Computed values

With r2SCAN on HSE06 geometries, we obtain for N_C–Be_C in C (space group Fd-3m) (charge +1, spin 1, about C3v symmetry, nucleus: C with 4 C at 1.51 to 1.55 Å, 1.51 Å from the atom with the most spin, mean of 6 alike) (remark: in a test radical the isotropic part was over 25% off the all-electron value) an isotropic HFCC for ¹³C of -0.46 MHz and an anisotropic ¹³C HFC A_aniso (A∥ = A_iso + 2A_aniso) of 1.91 MHz.